Calculated properties

orthorhombic MoN (Pnma), substitutional rhenium impurity at the molybdenum site (ReMo); optB86b-vdW on r2SCAN geometries (remark: not checked against measurements; the perfect host can distort, which makes this less sure); solution energy (against bulk Re and bulk Mo) 1.37 eV
heterobilayer of antiparallel GaSe-type AlSe stacked on HfSe2 in the AbC BaaB configuration, sites lettered from the bottom, anions in capitals, strained to a common lattice; DFT (LDA) (remark: not checked against measurements); energy relative to AbC AccA stacking 20.69 meV per unit cell; interlayer spacing between the facing atomic planes 3.115 Å; electrostatic potential step (vacuum above minus below) 8.6 mV; interlayer shear mode of rigid layers 10.9 cm-1; interlayer breathing mode of rigid layers 28.3 cm-1
YAG (Y3Al5O12) (Ia-3d), Rh on Y's site; DFT-HSE06 (remark: this charge state isn't settled); distance from the Rh atom to its nearest neighbour, O (charge +3) 1.98 Å; displacement of the Rh atom from the lattice site (charge +3) 0.45 Å
gas-phase reaction of TaF5 with CH3C(O)OH to form Ta(CH3C(O)O)F4 by proton transfer and HF elimination; CCSD(T)//ωB97X-D3(BJ) (remark: the same calculation in ωB97M-V missed its lab check on transition metals' reaction enthalpies); reaction enthalpy at 298 K -26.9 kJ/mol